First-principles data

Calculations on Al5CuO8 (space group F-43m, no. 216) with r2SCAN meta-GGA yield an enthalpy of formation of -2.90 eV/atom.